Ga3 Na8 P6 Rb1 (Pnma) was studied in DFT-HSE06, where its computed band gap equals 1.44 eV.